Calculated properties

a-SiO2 slab with 4.1 surface OH per nm², reaction O-H* + InMe3 → O-InMe2* + CH4 (InMe3 = trimethylindium), supercell area 1.45 nm², p_gas = 10 Pa; transition-state theory on optB88-vdW//r2SCAN+rVV10 (remark: r2SCAN+rVV10 missed its lab check on sticking probabilities; one patch of a glass that a learned potential made; the slab has a lower form); log10 of the net rate per site in s⁻¹ at 150 °C, for this reaction in the absence of competing ones 4.3; log10 of the net rate per site in s⁻¹ at 250 °C, for this reaction in the absence of competing ones 4.2; log10 of the net rate per site in s⁻¹ at 350 °C, for this reaction in the absence of competing ones 4.0; log10 of the net rate per site in s⁻¹ at 450 °C, for this reaction in the absence of competing ones 3.6